Calculated properties

When Ti7O9 (P-6) is calculated with PBE, the bulk modulus is 237 GPa.